1. ZrTiIr [Imma, #74], (211) facet: r2SCAN ΔE_F* (r2SCAN) -3.151 eV
2. Ti4NbIn3 [I4/mmm, #139]: r2SCAN ΔE_F* (r2SCAN) -2.821 eV
3. Co2FeSi [Fm-3m, #225], (110) facet: r2SCAN ΔE_F* (r2SCAN) -0.717 eV
4. Mg2CuAl [Cmcm, #63], (001) facet: r2SCAN ΔE_F* (r2SCAN) -2.031 eV
5. ZrZn2Sn [P4/mmm, #123], (111) facet: r2SCAN ΔE_F* (r2SCAN) -1.728 eV
6. Ta2NbC2 [C2/c, #15], (10-1) facet: r2SCAN ΔE_F* (r2SCAN) -2.457 eV
7. HfTa2 [P6_3/mmc, #194], (10-10) facet: r2SCAN ΔE_F* (r2SCAN) -3.006 eV